{"compound": "amorphous InGaZnO4", "system": "O atom (bonded to 1 In and 2 Ga; 3.75 Å from the defect) at an O vacancy holding one H (charge -1; as H on metal; the missing O was bonded to 3 In and 1 Ga; nearest metals In at 1.6 Å, In at 1.8 Å, In at 2.2 Å, Zn at 3.5 Å and Ga at 3.6 Å)", "method": "r2SCAN", "remark": "such values missed their lab check; a learned potential made the glass; metals trap two of the electrons, and in HSE06 such forms are almost never as stable as charge +1", "¹⁷O quadrupolar coupling constant C_Q [MHz]": 5.50, "η (EFG)": 0.08}